First-principles data

Compound, Space group, System, Functional, Remark, Result
Ag3 F7 Si1, Cm, -, r2SCAN meta-GGA, signs depend on the cell's orientation, d33 (SHG) 3.39 pm/V; d13 (SHG) -2.90 pm/V; d12 (SHG) 1.01 pm/V; d11 (SHG) -1.00 pm/V; d31 (SHG) 0.35 pm/V; d32 (SHG) -0.21 pm/V
Li4Al3Ge3O12I, P-43n, -, r2SCAN meta-GGA, -, largest linear electro-optic coefficient 0.83 pm/V; largest EO figure of merit n³r 3.61 pm/V; highest n³r normalized by the relative permittivity in the field direction 0.67 pm/V; index of refraction 1.632
Hf2TiS6, C2/m, holes, HSE06 + SOC, -, maximum S²σ/τ at 300 K 14 ×10¹⁰ W/(m K² s); maximum S²σ/τ at 600 K 36 ×10¹⁰ W/(m K² s); maximum S²σ/τ at 900 K 63 ×10¹⁰ W/(m K² s)
AuIrS2, R-3m, -, r2SCAN meta-GGA, -, average LO phonon energy 14 meV
I4 K2 Sn1, Cmmm, -, r2SCAN+rVV10, has imaginary modes; without LO-TO splitting, highest Γ-point phonon frequency 141 1/cm
La4PdO7, C2/m, electrons, r2SCAN + SOC, "The undoped crystal's own electrons and holes change the coefficient by 10 μV/K or more up to 10¹⁸ per cm³ at 600 K and up to 10¹⁹ at 900 K, and the second set's often at heavier doping and lower temperature too. Those values hang on the gap, and on giving electrons and holes the same relaxation time. r2SCAN usually makes a gap too narrow. HSE06 gives these bands a gap of 2.17 eV", 600 K Seebeck coefficient when doped to 1e+18 carriers per cubic centimeter -580 μV/K; 600 K Seebeck coefficient when doped to 1e+19 carriers per cubic centimeter -422 μV/K; 600 K Seebeck coefficient when doped to 1e+20 carriers per cubic centimeter -228 μV/K; 600 K Seebeck coefficient when doped to 1e+21 carriers per cubic centimeter -61 μV/K
Al8 La1 Mn4, I4/mmm, -, r2SCAN meta-GGA, -, combined compliance S11 + S12 (0 K) 4.52 1/TPa; s13(0 K) -0.84 1/TPa; s33(0 K) 6.56 1/TPa
Fe1 O6 Pt2, P-31m, for T = 300 K, r2SCAN meta-GGA, "metallic, and in good metals electrons carry most of the heat; the lattice part leaves out scattering by electrons, so may be too high", κL along a 11 W/m·K; κL along b 11 W/m·K; lattice thermal conductivity along [001] 6.3 W/m·K